First-principles data

Q: What does r2SCAN give for Heusler Li₂CaSn?
A: The formation enthalpy is -0.58 eV per atom.